Calculated properties

| Compound | Symmetry | Method | E_f [eV/atom] |
|---|---|---|---|
| InSc₂BiN₄ | P4/mmm | DFT-PBE | -0.5 |